Calculated properties

HSE06 predicts that Sn_Mo in 2H-molybdenum diselenide has a zero phonon line (electron capture at charge 0) of 0.90 eV, a relaxation energy (electron capture at charge 0) of 0.03 eV, an emission peak if radiative (electron capture at charge 0) of 0.87 eV and an emission width at 300 K (electron capture at charge 0) of 0.09 eV.

r²SCAN with HSE06 band edges + a polaron self-interaction correction gives Ga on Y's site in YAl3N4 (Cm) (an ordered alloy) (remark: a charge may not be stable) a zero phonon line (electron capture at charge +1) of 3.21 eV, a relaxation energy (electron capture at charge +1) of 0.73 eV, a mean phonon energy (electron capture at charge +1) of 66 meV, a lower bound on the Huang Rhys factor (electron capture at charge +1) of 11.1, a classical barrier to nonradiative capture (electron capture at charge +1) of 2.10 eV and an emission width at 300 K (electron capture at charge +1) of 0.56 eV.

HSE06 predicts that C_i in germanium-I (remark: an unsure finite-size correction; a lower state may be missing; a charge may not be stable; this method missed its lab check on levels) has a zero phonon line (electron capture at charge +1) of 0.41 eV.

HSE06 predicts that N_i in 4H-silicon carbide (remark: a lower state may be missing; this method missed its lab check on levels) has a zero phonon line (hole capture at charge -1) of 2.05 eV, a relaxation energy (hole capture at charge -1) of 1.33 eV, a mean phonon energy (hole capture at charge -1) of 62 meV and a classical barrier to nonradiative capture (hole capture at charge -1) of 0.09 eV.

r²SCAN with HSE06 band edges predicts that Nb_C in cubic carbon (C) (No. 227) has a zero phonon line (electron capture at charge +1) of 2.76 eV, a relaxation energy (electron capture at charge +1) of 0.64 eV, a mean phonon energy (electron capture at charge +1) of 52 meV, a classical barrier to nonradiative capture (electron capture at charge +1) of 1.74 eV and an emission width at 300 K (electron capture at charge +1) of 0.49 eV.

DD-RSH-CAM gives Re_Si in tetragonal GeSi3 (No. 115) (ordered alloy, 1c site with 4 Si nearest neighbors at an average distance of 2.36 Å) (remark: this method missed its lab check on levels) a zero phonon line (electron capture at charge 0) of 0.59 eV, a relaxation energy (electron capture at charge 0) of 0.05 eV, an emission peak if radiative (electron capture at charge 0) of 0.54 eV and an emission width at 300 K (electron capture at charge 0) of 0.12 eV.

r²SCAN with HSE06 band edges gives interstitial C in Ta3N5 (Cmcm) (remark: a lower state may be missing) a zero phonon line (hole capture at charge -2) of 1.67 eV, a relaxation energy (hole capture at charge -2) of 0.59 eV, a mean phonon energy (hole capture at charge -2) of 55 meV, a lower bound on the Huang Rhys factor (hole capture at charge -2) of 10.8, a classical barrier to nonradiative capture (hole capture at charge -2) of 0.49 eV and an emission width at 300 K (hole capture at charge -2) of 0.48 eV.

r²SCAN with HSE06 band edges predicts that As_Zr in rhombohedral PZT 50/50 (Pb2ZrTiO6) (No. 160) (remark: this method missed its lab check on levels) has a zero phonon line (electron capture at charge 0) of 2.14 eV, a relaxation energy (electron capture at charge 0) of 1.18 eV, a mean phonon energy (electron capture at charge 0) of 73 meV, a classical barrier to nonradiative capture (electron capture at charge 0) of 0.20 eV and an emission width at 300 K (electron capture at charge 0) of 0.73 eV.

r²SCAN with HSE06 band edges gives Na_i in cubic boron nitride (BN) (No. 216) (remark: the carriers may be the host's own; a lower state may be missing) a zero phonon line (hole capture at charge 0) of 4.77 eV, a relaxation energy (hole capture at charge 0) of 1.65 eV, a mean phonon energy (hole capture at charge 0) of 82 meV, a lower bound on the Huang Rhys factor (hole capture at charge 0) of 20.0, a classical barrier to nonradiative capture (hole capture at charge 0) of 1.48 eV and an emission width at 300 K (hole capture at charge 0) of 0.90 eV.

DD-RSH-CAM predicts that interstitial Cr in β-Ga2O3 (C2/m) (remark: a lower state may be missing; this method missed its lab check on levels) has a zero phonon line (hole capture at charge +2) of 4.45 eV, a relaxation energy (hole capture at charge +2) of 3.14 eV, an emission peak if radiative (hole capture at charge +2) of 1.30 eV and an emission width at 300 K (hole capture at charge +2) of 1.03 eV.

DD-RSH-CAM gives Hf on Si's site in alpha-quartz SiO2 (P3221) (remark: a charge may not be stable) a zero phonon line (electron capture at charge +1) of 8.95 eV, a relaxation energy (electron capture at charge +1) of 4.21 eV, a mean phonon energy (electron capture at charge +1) of 53 meV, a classical barrier to nonradiative capture (electron capture at charge +1) of 1.33 eV, an emission peak if radiative (electron capture at charge +1) of 4.74 eV and an emission width at 300 K (electron capture at charge +1) of 1.27 eV.

HSE06 gives As_N in hexagonal gallium nitride a zero phonon line (electron capture at charge +1) of 2.58 eV, a relaxation energy (electron capture at charge +1) of 0.55 eV, a mean phonon energy (electron capture at charge +1) of 58 meV, a lower bound on the Huang Rhys factor (electron capture at charge +1) of 9.5, a classical barrier to nonradiative capture (electron capture at charge +1) of 1.87 eV and an emission peak if radiative (electron capture at charge +1) of 2.03 eV.

r²SCAN+rVV10 with HSE06 band edges gives C on S's site in 2H-MoS2 (P63/mmc) a zero phonon line (electron capture at charge 0) of 0.76 eV, a relaxation energy (electron capture at charge 0) of 0.09 eV, a mean phonon energy (electron capture at charge 0) of 57 meV, a lower bound on the Huang Rhys factor (electron capture at charge 0) of 1.7, a classical barrier to nonradiative capture (electron capture at charge 0) of 1.20 eV and an emission width at 300 K (electron capture at charge 0) of 0.19 eV.

DD-RSH-CAM gives Au_Zr in triclinic HZO (HfZrO4) (No. 2) (atomically ordered alloy) a zero phonon line (hole capture at charge -2) of 3.80 eV, a relaxation energy (hole capture at charge -2) of 1.40 eV, a mean phonon energy (hole capture at charge -2) of 65 meV, a lower bound on the Huang Rhys factor (hole capture at charge -2) of 21.5, a classical barrier to nonradiative capture (hole capture at charge -2) of 1.03 eV and an emission peak if radiative (hole capture at charge -2) of 2.40 eV.

DD-RSH-CAM gives Mo_Al in monoclinic scandium aluminum nitride (ScAl7N8) (No. 8) (alloy with ordered site occupancy, 2a crystallographic site with 4 adjacent nitrogen atoms, 1.91 Å away on average) a zero phonon line (electron capture at charge +2) of 3.83 eV, a relaxation energy (electron capture at charge +2) of 0.80 eV, a mean phonon energy (electron capture at charge +2) of 93 meV, a lower bound on the Huang Rhys factor (electron capture at charge +2) of 8.6, a classical barrier to nonradiative capture (electron capture at charge +2) of 2.86 eV and an emission peak if radiative (electron capture at charge +2) of 3.03 eV.

HSE06 predicts that Ru_Al in CuAu-I AlAs2Ga (atomically ordered alloy) has a zero phonon line (electron capture at charge +1) of 1.03 eV, a relaxation energy (electron capture at charge +1) of 0.21 eV, a mean phonon energy (electron capture at charge +1) of 24 meV, a lower bound on the Huang Rhys factor (electron capture at charge +1) of 8.7, a classical barrier to nonradiative capture (electron capture at charge +1) of 0.80 eV and an emission peak if radiative (electron capture at charge +1) of 0.82 eV.

DD-RSH-CAM gives Al_Si in β-silicon nitride (remark: this method missed its lab check on levels) a zero phonon line (electron capture at charge 0) of 5.55 eV, a relaxation energy (electron capture at charge 0) of 1.03 eV, a mean phonon energy (electron capture at charge 0) of 87 meV, a lower bound on the Huang Rhys factor (electron capture at charge 0) of 11.7, a classical barrier to nonradiative capture (electron capture at charge 0) of 4.99 eV and an emission peak if radiative (electron capture at charge 0) of 4.52 eV.

r²SCAN with HSE06 band edges gives Mo_i in wurtzite beryllium oxide (remark: a lower state may be missing; an unsure finite-size correction) a zero phonon line (electron capture at charge +2) of 4.85 eV, a relaxation energy (electron capture at charge +2) of 1.17 eV, a mean phonon energy (electron capture at charge +2) of 102 meV, a lower bound on the Huang Rhys factor (electron capture at charge +2) of 11.4, a classical barrier to nonradiative capture (electron capture at charge +2) of 2.89 eV and an emission width at 300 K (electron capture at charge +2) of 0.83 eV.

r²SCAN with HSE06 band edges predicts that Zn_i in ferroelectric orthorhombic zirconia (remark: a lower state may be missing) has a zero phonon line (hole capture at charge 0) of 3.88 eV, a relaxation energy (hole capture at charge 0) of 1.14 eV, a mean phonon energy (hole capture at charge 0) of 60 meV, a lower bound on the Huang Rhys factor (hole capture at charge 0) of 19.2, a classical barrier to nonradiative capture (hole capture at charge 0) of 1.64 eV and an emission width at 300 K (hole capture at charge 0) of 0.68 eV.

DD-RSH-CAM gives W_Al in YAG (YAG) (No. 230) (Wyckoff 16a site, 6-fold coordinated by O, mean neighbour distance 1.92 Å) a zero phonon line (hole capture at charge +1) of 4.36 eV, a relaxation energy (hole capture at charge +1) of 1.17 eV, a mean phonon energy (hole capture at charge +1) of 87 meV, a lower bound on the Huang Rhys factor (hole capture at charge +1) of 13.4, a classical barrier to nonradiative capture (hole capture at charge +1) of 2.18 eV and an emission peak if radiative (hole capture at charge +1) of 3.19 eV.

HSE06 gives P_W in 2H-tungsten diselenide (remark: this method missed its lab check on levels) a zero phonon line (electron capture at charge 0) of 1.01 eV, a relaxation energy (electron capture at charge 0) of 0.04 eV, an emission peak if radiative (electron capture at charge 0) of 0.96 eV and an emission width at 300 K (electron capture at charge 0) of 0.11 eV.

r²SCAN with HSE06 band edges gives P_i in tetragonal barium titanate (No. 99) (remark: the perfect host is probably unstable at 0 K; a lower state may be missing) a zero phonon line (electron capture at charge +4) of 1.98 eV and a relaxation energy (electron capture at charge +4) of 2.03 eV.

r²SCAN with HSE06 band edges + a polaron self-interaction correction gives Cd on Hf's site in monoclinic HfO2 (P21/c) (remark: a charge may not be stable) a zero phonon line (electron capture at charge -1) of 4.38 eV, a relaxation energy (electron capture at charge -1) of 0.98 eV, a mean phonon energy (electron capture at charge -1) of 50 meV, a lower bound on the Huang Rhys factor (electron capture at charge -1) of 19.6, a classical barrier to nonradiative capture (electron capture at charge -1) of 2.95 eV and an emission width at 300 K (electron capture at charge -1) of 0.60 eV.

r²SCAN with HSE06 band edges predicts that In_Y in rhombohedral yttrium oxyfluoride has a zero phonon line (hole capture at charge -2) of 4.94 eV, a relaxation energy (hole capture at charge -2) of 1.42 eV, a mean phonon energy (hole capture at charge -2) of 48 meV, a lower bound on the Huang Rhys factor (hole capture at charge -2) of 29.8, a classical barrier to nonradiative capture (hole capture at charge -2) of 2.17 eV and an emission width at 300 K (hole capture at charge -2) of 0.72 eV.

DD-RSH-CAM gives Cd_Ta in B-tantalum pentoxide a zero phonon line (electron capture at charge -2) of 3.17 eV, a relaxation energy (electron capture at charge -2) of 1.91 eV, a mean phonon energy (electron capture at charge -2) of 55 meV, a lower bound on the Huang Rhys factor (electron capture at charge -2) of 34.8, a classical barrier to nonradiative capture (electron capture at charge -2) of 0.21 eV and an emission peak if radiative (electron capture at charge -2) of 1.26 eV.

HSE06 predicts that Bi on P's site in GaAl3P4 (P-43m) (an ordered alloy) has a zero phonon line (electron capture at charge +1) of 2.12 eV, a relaxation energy (electron capture at charge +1) of 0.33 eV, a mean phonon energy (electron capture at charge +1) of 31 meV, a lower bound on the Huang Rhys factor (electron capture at charge +1) of 10.6, a classical barrier to nonradiative capture (electron capture at charge +1) of 2.38 eV and an emission peak if radiative (electron capture at charge +1) of 1.79 eV.

HSE06 predicts that Mo_i in cubic dysprosium oxide (remark: a lower state may be missing; this method missed its lab check on levels) has a zero phonon line (hole capture at charge +2) of 2.83 eV, a relaxation energy (hole capture at charge +2) of 0.91 eV, a mean phonon energy (hole capture at charge +2) of 58 meV, a lower bound on the Huang Rhys factor (hole capture at charge +2) of 15.9, a classical barrier to nonradiative capture (hole capture at charge +2) of 1.01 eV and an emission peak if radiative (hole capture at charge +2) of 1.92 eV.

r²SCAN with HSE06 band edges predicts that Pb_Y in cubic yttrium oxide (Wyckoff 8a site, 6-fold coordinated by O, mean neighbour distance 2.28 Å) (remark: this method missed its lab check on levels) has a zero phonon line (electron capture at charge +1) of 2.91 eV, a relaxation energy (electron capture at charge +1) of 1.26 eV, a mean phonon energy (electron capture at charge +1) of 60 meV, a lower bound on the Huang Rhys factor (electron capture at charge +1) of 21.0, a classical barrier to nonradiative capture (electron capture at charge +1) of 0.54 eV and an emission width at 300 K (electron capture at charge +1) of 0.71 eV.

r²SCAN with HSE06 band edges gives Ta_i in monoclinic indium aluminum nitride (InAl7N8) (No. 8) (atomically ordered alloy) (remark: a lower state may be missing; an unsure finite-size correction) a zero phonon line (hole capture at charge +2) of 2.62 eV, a relaxation energy (hole capture at charge +2) of 0.60 eV, a mean phonon energy (hole capture at charge +2) of 82 meV, a lower bound on the Huang Rhys factor (hole capture at charge +2) of 7.4, a classical barrier to nonradiative capture (hole capture at charge +2) of 1.67 eV and an emission width at 300 K (hole capture at charge +2) of 0.55 eV.

r²SCAN with HSE06 band edges predicts that As_Al in wurtzite aluminum nitride (No. 186) has a zero phonon line (hole capture at charge 0) of 3.09 eV, a relaxation energy (hole capture at charge 0) of 1.25 eV, a mean phonon energy (hole capture at charge 0) of 57 meV, a lower bound on the Huang Rhys factor (hole capture at charge 0) of 22.0, a classical barrier to nonradiative capture (hole capture at charge 0) of 0.68 eV and an emission width at 300 K (hole capture at charge 0) of 0.70 eV.

r²SCAN+rVV10 with HSE06 band edges predicts that Ru_As in alpha-arsenic telluride (No. 12) (Wyckoff position 4i, 6-fold coordinated by Te, average bond length 2.87 Å) (remark: this method missed its lab check on levels) has a zero phonon line (electron capture at charge 0) of 0.42 eV, a relaxation energy (electron capture at charge 0) of 0.07 eV and an emission width at 300 K (electron capture at charge 0) of 0.14 eV.

HSE06 gives interstitial Ni in cubic SrTiO3 (Pm-3m) (remark: a lower state may be missing; this method missed its lab check on levels) a zero phonon line (hole capture at charge +1) of 2.67 eV, a relaxation energy (hole capture at charge +1) of 1.50 eV, a mean phonon energy (hole capture at charge +1) of 64 meV, a lower bound on the Huang Rhys factor (hole capture at charge +1) of 23.5, a classical barrier to nonradiative capture (hole capture at charge +1) of 0.23 eV and an emission peak if radiative (hole capture at charge +1) of 1.17 eV.